We ran DFT-r2SCAN on Al2Mn3Fe [P4/mmm] (remark: doubtful: two programs disagree under PBEsol) and found that its spin polarization ratio near the Fermi energy is -31.75 %.